{"compound": "Mg3NiPt2In3", "space_group": "P-62m", "method": "r2SCAN", "ħω_p [eV]": 5.23, "Fermi-surface rms average of vF [×10⁵ m/s]": 7.75, "resistivity–mean free path product (ρλ) [×10⁻¹⁶ Ω m²]": 15.0, "minimum plasma frequency [eV]": 4.83, "ωp,max [eV]": 5.42, "product of resistivity and electron mean free path along the most favourable axis [×10⁻¹⁶ Ω m²]": 14.8}
{"compound": "A15 V₃Pt", "method": "r2SCAN", "ħω_p [eV]": 2.67, "Fermi-surface rms average of vF [×10⁵ m/s]": 1.89, "resistivity–mean free path product (ρλ) [×10⁻¹⁶ Ω m²]": 14.3}
{"compound": "MgVCoRu", "space_group": "No. 216", "method": "r2SCAN", "ħω_p [eV]": 1.93, "Fermi-surface rms average of vF [×10⁵ m/s]": 3.24, "resistivity–mean free path product (ρλ) [×10⁻¹⁶ Ω m²]": 44.1}
{"compound": "Y₂ZrPt₂", "space_group": "No. 127", "method": "r2SCAN", "ħω_p [eV]": 3.07, "Fermi-surface rms average of vF [×10⁵ m/s]": 3.05, "resistivity–mean free path product (ρλ) [×10⁻¹⁶ Ω m²]": 17.9, "minimum plasma frequency [eV]": 2.62, "ωp,max [eV]": 3.27, "product of resistivity and electron mean free path along the most favourable axis [×10⁻¹⁶ Ω m²]": 16.2}
{"compound": "Pt₁₂Ga₃Si", "space_group": "No. 123", "method": "r2SCAN", "ħω_p [eV]": 3.25, "Fermi-surface rms average of vF [×10⁵ m/s]": 3.36, "resistivity–mean free path product (ρλ) [×10⁻¹⁶ Ω m²]": 16.7, "minimum plasma frequency [eV]": 3.22, "ωp,max [eV]": 3.27, "product of resistivity and electron mean free path along the most favourable axis [×10⁻¹⁶ Ω m²]": 16.1}
{"compound": "Na3Cr2USe6", "space_group": "C2/m", "method": "r2SCAN", "ħω_p [eV]": 0.41, "Fermi-surface rms average of vF [×10⁵ m/s]": 1.42, "resistivity–mean free path product (ρλ) [×10⁻¹⁶ Ω m²]": 447, "minimum plasma frequency [eV]": 0.33, "ωp,max [eV]": 0.45, "product of resistivity and electron mean free path along the most favourable axis [×10⁻¹⁶ Ω m²]": 407}
{"compound": "RuOI₂", "space_group": "No. 71", "method": "r2SCAN+rVV10", "ħω_p [eV]": 0.79, "Fermi-surface rms average of vF [×10⁵ m/s]": 2.38, "resistivity–mean free path product (ρλ) [×10⁻¹⁶ Ω m²]": 201, "minimum plasma frequency [eV]": 0.74, "ωp,max [eV]": 0.81, "product of resistivity and electron mean free path along the most favourable axis [×10⁻¹⁶ Ω m²]": 191}
{"compound": "YScAg₄", "space_group": "No. 123", "method": "r2SCAN", "ħω_p [eV]": 4.22, "Fermi-surface rms average of vF [×10⁵ m/s]": 5.83, "resistivity–mean free path product (ρλ) [×10⁻¹⁶ Ω m²]": 17.3, "minimum plasma frequency [eV]": 3.67, "ωp,max [eV]": 4.48, "product of resistivity and electron mean free path along the most favourable axis [×10⁻¹⁶ Ω m²]": 15.9}
{"compound": "Ta₄V₂Si₅", "space_group": "No. 72", "method": "r2SCAN", "ħω_p [eV]": 2.82, "Fermi-surface rms average of vF [×10⁵ m/s]": 2.81, "resistivity–mean free path product (ρλ) [×10⁻¹⁶ Ω m²]": 19.1, "minimum plasma frequency [eV]": 2.21, "ωp,max [eV]": 3.28, "product of resistivity and electron mean free path along the most favourable axis [×10⁻¹⁶ Ω m²]": 14.8}
{"compound": "Ni₂GaO₄", "space_group": "No. 227", "method": "r2SCAN+U", "ħω_p [eV]": 1.89, "Fermi-surface rms average of vF [×10⁵ m/s]": 1.88, "resistivity–mean free path product (ρλ) [×10⁻¹⁶ Ω m²]": 27.8, "spin polarization P of the electric current [%]": 100}
{"compound": "Sr₄ZnIn₂", "space_group": "No. 166", "method": "r2SCAN", "ħω_p [eV]": 2.04, "Fermi-surface rms average of vF [×10⁵ m/s]": 2.68, "resistivity–mean free path product (ρλ) [×10⁻¹⁶ Ω m²]": 34.3, "minimum plasma frequency [eV]": 1.80, "ωp,max [eV]": 2.16, "product of resistivity and electron mean free path along the most favourable axis [×10⁻¹⁶ Ω m²]": 31.3}
{"compound": "Ca₂YAg₂Al₇", "space_group": "No. 166", "method": "r2SCAN", "ħω_p [eV]": 4.27, "Fermi-surface rms average of vF [×10⁵ m/s]": 6.16, "resistivity–mean free path product (ρλ) [×10⁻¹⁶ Ω m²]": 18.0, "minimum plasma frequency [eV]": 3.23, "ωp,max [eV]": 4.70, "product of resistivity and electron mean free path along the most favourable axis [×10⁻¹⁶ Ω m²]": 14.9}
{"compound": "Li₅Ni₃N₃", "space_group": "No. 189", "method": "r2SCAN", "ħω_p [eV]": 5.11, "Fermi-surface rms average of vF [×10⁵ m/s]": 6.14, "resistivity–mean free path product (ρλ) [×10⁻¹⁶ Ω m²]": 11.5, "minimum plasma frequency [eV]": 1.22, "ωp,max [eV]": 8.69, "product of resistivity and electron mean free path along the most favourable axis [×10⁻¹⁶ Ω m²]": 3.98}
{"compound": "MnAgZn₂", "space_group": "No. 123", "method": "r2SCAN", "ħω_p [eV]": 5.71, "Fermi-surface rms average of vF [×10⁵ m/s]": 7.18, "resistivity–mean free path product (ρλ) [×10⁻¹⁶ Ω m²]": 11.8, "minimum plasma frequency [eV]": 5.67, "ωp,max [eV]": 5.78, "product of resistivity and electron mean free path along the most favourable axis [×10⁻¹⁶ Ω m²]": 11.6}
{"compound": "WCr₂Pt₈", "space_group": "No. 71", "method": "r2SCAN", "ħω_p [eV]": 2.91, "Fermi-surface rms average of vF [×10⁵ m/s]": 3.03, "resistivity–mean free path product (ρλ) [×10⁻¹⁶ Ω m²]": 20.3, "minimum plasma frequency [eV]": 2.53, "ωp,max [eV]": 3.20, "product of resistivity and electron mean free path along the most favourable axis [×10⁻¹⁶ Ω m²]": 17.2}
{"compound": "MgNi₃Al₉", "space_group": "No. 12", "method": "r2SCAN", "ħω_p [eV]": 4.26, "Fermi-surface rms average of vF [×10⁵ m/s]": 6.30, "resistivity–mean free path product (ρλ) [×10⁻¹⁶ Ω m²]": 18.4, "minimum plasma frequency [eV]": 4.12, "ωp,max [eV]": 4.46, "product of resistivity and electron mean free path along the most favourable axis [×10⁻¹⁶ Ω m²]": 16.9}
{"compound": "La₄Au₂In₅", "space_group": "No. 10", "method": "r2SCAN", "ħω_p [eV]": 3.35, "Fermi-surface rms average of vF [×10⁵ m/s]": 3.99, "resistivity–mean free path product (ρλ) [×10⁻¹⁶ Ω m²]": 18.8, "minimum plasma frequency [eV]": 2.50, "ωp,max [eV]": 4.28, "product of resistivity and electron mean free path along the most favourable axis [×10⁻¹⁶ Ω m²]": 12.4}
{"compound": "Hf₂TiCu₂Zn₅", "space_group": "No. 127", "method": "r2SCAN", "ħω_p [eV]": 2.27, "Fermi-surface rms average of vF [×10⁵ m/s]": 2.98, "resistivity–mean free path product (ρλ) [×10⁻¹⁶ Ω m²]": 29.8, "minimum plasma frequency [eV]": 2.02, "ωp,max [eV]": 2.69, "product of resistivity and electron mean free path along the most favourable axis [×10⁻¹⁶ Ω m²]": 21.8}
{"compound": "Sc₆ON₂", "space_group": "No. 12", "method": "r2SCAN", "ħω_p [eV]": 2.67, "Fermi-surface rms average of vF [×10⁵ m/s]": 2.84, "resistivity–mean free path product (ρλ) [×10⁻¹⁶ Ω m²]": 20.5, "minimum plasma frequency [eV]": 1.73, "ωp,max [eV]": 3.07, "product of resistivity and electron mean free path along the most favourable axis [×10⁻¹⁶ Ω m²]": 15.5}
{"compound": "MgAu₂", "space_group": "No. 63", "method": "r2SCAN", "ħω_p [eV]": 7.70, "Fermi-surface rms average of vF [×10⁵ m/s]": 11.9, "resistivity–mean free path product (ρλ) [×10⁻¹⁶ Ω m²]": 10.1, "minimum plasma frequency [eV]": 7.55, "ωp,max [eV]": 7.97, "product of resistivity and electron mean free path along the most favourable axis [×10⁻¹⁶ Ω m²]": 9.52}
{"compound": "In4Sb3Se", "space_group": "I-42m", "method": "r2SCAN+rVV10", "ħω_p [eV]": 2.88, "Fermi-surface rms average of vF [×10⁵ m/s]": 6.55, "resistivity–mean free path product (ρλ) [×10⁻¹⁶ Ω m²]": 39.5, "minimum plasma frequency [eV]": 2.34, "ωp,max [eV]": 3.12, "product of resistivity and electron mean free path along the most favourable axis [×10⁻¹⁶ Ω m²]": 34.7}
{"compound": "La₂Ni₃Zn", "space_group": "No. 69", "method": "r2SCAN", "ħω_p [eV]": 3.23, "Fermi-surface rms average of vF [×10⁵ m/s]": 2.93, "resistivity–mean free path product (ρλ) [×10⁻¹⁶ Ω m²]": 15.9, "minimum plasma frequency [eV]": 3.12, "ωp,max [eV]": 3.28, "product of resistivity and electron mean free path along the most favourable axis [×10⁻¹⁶ Ω m²]": 14.5}
{"compound": "MgNi4B4", "space_group": "P42/n", "method": "r2SCAN", "ħω_p [eV]": 3.69, "Fermi-surface rms average of vF [×10⁵ m/s]": 3.25, "resistivity–mean free path product (ρλ) [×10⁻¹⁶ Ω m²]": 13.0, "minimum plasma frequency [eV]": 3.27, "ωp,max [eV]": 4.40, "product of resistivity and electron mean free path along the most favourable axis [×10⁻¹⁶ Ω m²]": 10.1}
{"compound": "Zr₅O₂N₅", "space_group": "No. 8", "method": "r2SCAN", "ħω_p [eV]": 2.63, "Fermi-surface rms average of vF [×10⁵ m/s]": 6.04, "resistivity–mean free path product (ρλ) [×10⁻¹⁶ Ω m²]": 43.8, "minimum plasma frequency [eV]": 1.24, "ωp,max [eV]": 4.09, "product of resistivity and electron mean free path along the most favourable axis [×10⁻¹⁶ Ω m²]": 18.6}
{"compound": "Ti₂Fe₃Sn", "space_group": "No. 194", "method": "r2SCAN", "ħω_p [eV]": 2.38, "Fermi-surface rms average of vF [×10⁵ m/s]": 2.57, "resistivity–mean free path product (ρλ) [×10⁻¹⁶ Ω m²]": 25.7, "minimum plasma frequency [eV]": 1.93, "ωp,max [eV]": 3.09, "product of resistivity and electron mean free path along the most favourable axis [×10⁻¹⁶ Ω m²]": 17.5}
{"compound": "NiPd3Ge2", "space_group": "Ibam", "method": "r2SCAN", "ħω_p [eV]": 3.07, "Fermi-surface rms average of vF [×10⁵ m/s]": 5.73, "resistivity–mean free path product (ρλ) [×10⁻¹⁶ Ω m²]": 31.9, "minimum plasma frequency [eV]": 2.89, "ωp,max [eV]": 3.23, "product of resistivity and electron mean free path along the most favourable axis [×10⁻¹⁶ Ω m²]": 28.4}
{"compound": "SrCaNiSi", "space_group": "No. 160", "method": "r2SCAN+rVV10", "ħω_p [eV]": 3.30, "Fermi-surface rms average of vF [×10⁵ m/s]": 3.98, "resistivity–mean free path product (ρλ) [×10⁻¹⁶ Ω m²]": 21.4, "minimum plasma frequency [eV]": 1.47, "ωp,max [eV]": 3.90, "product of resistivity and electron mean free path along the most favourable axis [×10⁻¹⁶ Ω m²]": 16.2}
{"compound": "CrMn₂Ru₃", "space_group": "No. 15", "method": "r2SCAN", "ħω_p [eV]": 2.25, "Fermi-surface rms average of vF [×10⁵ m/s]": 1.59, "resistivity–mean free path product (ρλ) [×10⁻¹⁶ Ω m²]": 16.9, "minimum plasma frequency [eV]": 2.07, "ωp,max [eV]": 2.46, "product of resistivity and electron mean free path along the most favourable axis [×10⁻¹⁶ Ω m²]": 14.7}
{"compound": "YSc₂", "space_group": "No. 8", "method": "r2SCAN", "ħω_p [eV]": 2.59, "Fermi-surface rms average of vF [×10⁵ m/s]": 2.87, "resistivity–mean free path product (ρλ) [×10⁻¹⁶ Ω m²]": 22.1, "minimum plasma frequency [eV]": 2.31, "ωp,max [eV]": 2.89, "product of resistivity and electron mean free path along the most favourable axis [×10⁻¹⁶ Ω m²]": 18.2}
{"compound": "ZnPt₂AuO₆", "space_group": "No. 65", "method": "r2SCAN", "ħω_p [eV]": 2.42, "Fermi-surface rms average of vF [×10⁵ m/s]": 3.20, "resistivity–mean free path product (ρλ) [×10⁻¹⁶ Ω m²]": 28.5, "minimum plasma frequency [eV]": 1.27, "ωp,max [eV]": 3.20, "product of resistivity and electron mean free path along the most favourable axis [×10⁻¹⁶ Ω m²]": 17.9}
{"compound": "La₂Pd₄SnGe₃", "space_group": "No. 115", "method": "r2SCAN", "ħω_p [eV]": 4.66, "Fermi-surface rms average of vF [×10⁵ m/s]": 5.28, "resistivity–mean free path product (ρλ) [×10⁻¹⁶ Ω m²]": 12.9, "minimum plasma frequency [eV]": 3.33, "ωp,max [eV]": 5.20, "product of resistivity and electron mean free path along the most favourable axis [×10⁻¹⁶ Ω m²]": 10.5}
{"compound": "MgCuAuGa", "space_group": "No. 216", "method": "r2SCAN", "ħω_p [eV]": 8.03, "Fermi-surface rms average of vF [×10⁵ m/s]": 13.6, "resistivity–mean free path product (ρλ) [×10⁻¹⁶ Ω m²]": 10.6}